Simulation summary

Y2Si4CN6 [P21/c] by r²SCAN -> mean on site force constant (Y) 194 N/m, mean on site force constant (Si) 521 N/m, mean on site force constant (C) 410 N/m, mean on site force constant (N) 347 N/m
MoCa2O4 [Pbca] by r2SCAN+U -> mean on site force constant (Ca) 135 N/m, mean on site force constant (Mo) 432 N/m, mean on site force constant (O) 176 N/m
PdSnF6 [R-3] by r²SCAN -> mean on site force constant (Pd) 220 N/m, mean on site force constant (Sn) 543 N/m, mean on site force constant (F) 134 N/m
Be2KB3O7 [C2/c] by r²SCAN -> mean on site force constant (K) 46 N/m, mean on site force constant (Be) 269 N/m, mean on site force constant (B) 669 N/m, mean on site force constant (O) 417 N/m